Within DFT-r2SCAN, an O atom (bonded to 1 In, 2 Ga and 1 Zn at 1.89 to 2.35 Å) in amorphous InGaZnO$_{4}$ with a low mass density of 5.24 g cm⁻³ (defect-free, quenched sample 5) (remark: such values missed their lab check; a learned potential made the glass) is found to have a nuclear quadrupole coupling constant C_Q of ¹⁷O of -2.64 MHz and a quadrupolar asymmetry of 0.87.